bare Pt(111), surface Pt atom (bonded to 9 Pt, and to Cl of the adsorbate; level with the adsorbate-free surface's top heavy atom; one of 4 alike) beside the adsorbed product of the step WCl5 → WCl4* + Cl*, coverage 0.94 per nm² by r2SCAN+rVV10 (remark: the program warned about the relaxation's electronic state; the product may have lower forms) -> shortest Pt–Pt bond length 2.67 Å, longest Pt–Pt bond 3.01 Å, Pt(surface)-Cl(adsorbate) bond distance 2.46 Å